Simulation summary

We ran DFT-HSE06 on the Ta2MoN3 (11-20) surface in P-6m2 (4.4 Å thick film) and found that its electronic density of states near the Fermi level (within about 0.2 eV) is 0.482 states/eV per atom.
When a sheet of Ge2Te3 in P-31m (4-layer slab) is calculated with r2SCAN+rVV10, the electronic density of states near the Fermi level (within about 0.2 eV) is 0.349 states/eV per atom.
When Cr2MoVN4 in P-6m2 is calculated with DFT-HSE06, the electronic density of states near the Fermi level (within about 0.2 eV) is 0.336 states/eV per atom.
We ran DFT-PBEsol on the MgSc2Hf (10-10) surface in R-3m (4.6 Å thick film) and found that its electronic density of states near the Fermi level (within about 0.2 eV) is 1.777 states/eV per atom.
We ran r2SCAN+D3(BJ)-ATM on the Ag3ZnIn3 (0001) surface in P63/mmc (6.7 Å thick film) and found that its electronic density of states near the Fermi level (within about 0.2 eV) is 0.541 states/eV per atom.
We ran HISS on Cu2Si in P-62m and found that its electronic density of states near the Fermi level (within about 0.2 eV) is 0.187 states/eV per atom.
When a sheet of TaW2S4Se2 in Cm (1 layer thick) is calculated with HSE06+D3(BJ), the electronic density of states near the Fermi level (within about 0.2 eV) is 0.241 states/eV per atom.
When Zr2TaGe2 in P4/mbm is calculated with WC, the electronic density of states near the Fermi level (within about 0.2 eV) is 0.438 states/eV per atom.
We ran DFT-r2SCAN on the Ni2Zn2Ge (10-10) surface in P-3m1 (6.8 Å thick film) and found that its electronic density of states near the Fermi level (within about 0.2 eV) is 0.519 states/eV per atom.
When the SrMoNiP2 (100) surface in I-4m2 (7.8 Å thick film) is calculated with DFT-HSE06 (remark: doubtful: a missing or small moment may come from starting with too little spin, or none), the electronic density of states near the Fermi level (within about 0.2 eV) is 0.331 states/eV per atom.
We ran MS0 on a sheet of CrSb3S8 in R-3m (2-layer slab) and found that its electronic density of states near the Fermi level (within about 0.2 eV) is 0.262 states/eV per atom, its spin polarisation of the electronic states near the Fermi level is -5.59 % and its largest atomic spin magnetic moment is 2.606 μB.
When SrMgGe3 in Cmcm is calculated with DFT-PBEsol, the electronic density of states near the Fermi level (within about 0.2 eV) is 0.331 states/eV per atom.
When the Hf2Au3Cu (110) surface in P4mm (7.4 Å thick film) is calculated with optB88-vdW, the electronic density of states near the Fermi level (within about 0.2 eV) is 0.519 states/eV per atom.
We ran DFT-r2SCAN on the gamma′-TiCo3 (311) surface (4.3 Å thick film) (remark: doubtful) and found that its electronic density of states near the Fermi level (within about 0.2 eV) is 0.692 states/eV per atom, its spin polarisation of the electronic states near the Fermi level is -42.40 % and its largest atomic spin magnetic moment is 1.871 μB.
When CaMg5La4 in P4/mmm is calculated with vdW-DF-cx, the electronic density of states near the Fermi level (within about 0.2 eV) is 0.965 states/eV per atom.
When the Hf2TaSi2 (100) surface in P4/mbm (6.8 Å thick film) is calculated with rMS-RPBEl, the electronic density of states near the Fermi level (within about 0.2 eV) is 0.843 states/eV per atom.
We ran DFT-r2SCAN on the IrNiO4 (001) surface in P2/c (5.0 Å thick film) and found that its electronic density of states near the Fermi level (within about 0.2 eV) is 0.234 states/eV per atom, its spin polarisation of the electronic states near the Fermi level is -32.42 % and its largest atomic spin magnetic moment is 1.387 μB.
We ran vdW-DF2 on Y6FeSn2 in P-62m and found that its electronic density of states near the Fermi level (within about 0.2 eV) is 0.844 states/eV per atom, its spin polarisation of the electronic states near the Fermi level is -3.93 % and its largest atomic spin magnetic moment is 1.593 μB.
We ran DFT-r2SCAN on the Ru2Rh2NiAl5 (110) surface in P4mm (4.2 Å thick film) and found that its electronic density of states near the Fermi level (within about 0.2 eV) is 0.726 states/eV per atom.
We ran DFT-HSE06 on the IrCo7Ni2 (100) surface in C2/m (18.7 Å thick film) and found that its electronic density of states near the Fermi level (within about 0.2 eV) is 0.319 states/eV per atom, its spin polarisation of the electronic states near the Fermi level is -19.65 % and its largest atomic spin magnetic moment is 2.176 μB.
When the (100) surface of Ni7Ge2Si in I4/mmm (5.4 Å film) is calculated with HISS, the electronic density of states near the Fermi level (within about 0.2 eV) is 0.233 states/eV per atom.
When the SnGeTe3 (010) surface in Ima2 (6.3 Å thick film) is calculated with DFT-PBEsol, the electronic density of states near the Fermi level (within about 0.2 eV) is 0.319 states/eV per atom.
When the SrAgIn (10-10) surface in P-62m (20.2 Å thick film) is calculated with r2SCAN+SOC, the electronic density of states near the Fermi level (within about 0.2 eV) is 0.559 states/eV per atom.
We ran DFT-r2SCAN on the (001) surface of Sc2Ni6Si in C2/m (10.7 Å film) and found that its electronic density of states near the Fermi level (within about 0.2 eV) is 0.570 states/eV per atom.